First-principles data

We ran PBEsol on ordered Hf2Te0.5S0.5 (Amm2) and found that its density of states within about 0.4 eV of the Fermi energy is 0.449 states/eV per atom and its relative energy vs. the P-6m2 ordering with 0% heteroatomic pairs is 40.98 meV atom⁻¹.
When CaCrCoC2 (I-4m2) is calculated with PBEsol, the elastic tensor component C13 is 45.99 GPa, the elastic tensor component C33 is 169.6 GPa, the elastic tensor component C44 is 28.29 GPa, the maximum spin magnetic moment on a single atom is 0.413 Bohr magnetons, the Poisson's ratio νH in the Hill approximation is 0.267 and the polycrystalline longitudinal elastic wave velocity vl is 6.435 km s⁻¹.
When PbSnCdSe3 (Imm2) is calculated with GW (G0W0@r2SCAN), the computed lowest direct bandgap is 1.143 eV.
We ran r2SCAN on WCo4Ir4 (Cm) (remark: doubtful) and found that its average volume per atom is 13.1 A^3/atom.
We ran BEEF-vdW on double perovskite La2NiPtO6 (no spin) (remark: doubtful: it includes the strain energy of another functional's geometry) and found that its energy with respect to the ferromagnetically initialized state is 596.9 meV per Ni atom.
We ran r2SCAN on La6C2SnSb (Fm-3m) and found that its Poisson's ratio νH in the Hill approximation is 0.236, its polycrystalline longitudinal elastic wave velocity vl is 4.368 km s⁻¹, its transverse wave speed cT in a polycrystalline solid is 2.569 km s⁻¹ and its Debye characteristic temperature from elastic data is 278.6 K.
When Cu2HgSiS3Se (Cm) is calculated with PBEsol, the conduction-band effective mass is 0.10 m_e.
We ran r2SCAN on Sc3NiZn2 (P-3m1) (at 12 GPa) and found that its a-axis lattice constant is 4.462 Å, its length of lattice vector c is 5.485 Å, its ρ_calc is 5.695 g/cm3, its average distance from each atom to its closest neighbor is 2.712 Å, its minimum first-shell distance around Zn is 2.714 Å and its maximum distance from Zn to its first-shell neighbors is 3.194 Å.
When Cu4GaGe3 (R3) is calculated with PBEsol, the ΔHf is 0.06 eV/atom.
When C6N6O3 (P21) (+2.25% biaxial strain in the (001) plane) is calculated with r2SCAN+rVV10 (remark: doubtful), the directionally averaged hole effective mass (harmonic mean) is 4.457 m_e.
We ran r2SCAN+D3(BJ) on Ti4AlN3 (P63/mmc) (+3% biaxial strain in the (10-10) plane) and found that its strain energy is 27.44 meV atom⁻¹ and its half-trace of the in-plane stress tensor (compression negative) is 12.61 GPa.
When C10H6F6N2O2 (P-1) (at 4 GPa) is calculated with HSE06+D3(BJ), the conduction-band effective mass is 1.72 m_e.
When As4Se2S3 (C2/c) is calculated with r2SCAN+D3(BJ), the median optical excitation energy is 4.033 eV.
When 8H-SiC (-2.4% biaxial strain in the (11-20) plane) is calculated with CHGNet 0.3.0 (machine-learned potential), the strain energy is 9.938 meV atom⁻¹ and the half-trace of the in-plane stress tensor (compression negative) is -7.025 GPa.
We ran PBEsol on Ga6PAs5 (C2) and found that its directionally averaged hole effective mass (harmonic mean) is 0.094 m_e, its polycrystalline shear modulus in the Voigt-Reuss-Hill approximation is 44.78 GPa, its Hill-averaged Young's modulus is 111.2 GPa, its Poisson's ratio νH in the Hill approximation is 0.242 and its Vickers hardness predicted by an empirical model is 6.762 GPa.
When LiScPdGe (P-43m) (-0.5% biaxial strain in the (111) plane) is calculated with PET-MAD-S 1.6 (machine-learned potential), the average volume per atom is 16.1 A^3/atom.
We ran r2SCAN on NaSbS2 (C2/m) (+3% biaxial strain in the (001) plane, other dimensions held) and found that its average distance from each atom to its closest neighbor is 2.573 Å, its minimum first-shell distance around Sb is 2.403 Å and its maximum distance from Sb to its first-shell neighbors is 3.049 Å.
When Rb3NbTe4 (I-43m) is calculated with LDA (remark: doubtful: it includes the strain energy of another functional's geometry), the ΔHf is -0.71 eV/atom.
When CoIr2Zn (P4mm) is calculated with r2SCAN, the computed band gap Eg is 0.00 eV.
We ran LDA on Sn2TiSSe5 (P3m1) and found that its polycrystalline shear modulus in the Voigt-Reuss-Hill approximation is 21.08 GPa, its Hill-averaged Young's modulus is 53.27 GPa, its elastic tensor component C11 is 121.0 GPa, its elastic tensor component C12 is 32.05 GPa, its elastic tensor component C13 is 17.44 GPa and its elastic tensor component C33 is 32.78 GPa.
We ran r2SCAN+rVV10+SOC on Ta3Ru4Ti (I4/mmm) and found that its average volume per atom is 15.3 A^3/atom.
We ran HSE03 on Pd2Ni (I4/mmm) (spins alternating (101) planes) and found that its magnetic moment is 0.00 Bohr magnetons per atom.
When WTiO4 (Pnna) is calculated with CHGNet 0.3.0 (machine-learned potential), the incompressibility is 175 GPa.
We ran GLLB-SC on GeClBr (C2/m) (at 6 GPa) and found that its conduction-band effective mass is 0.47 m_e.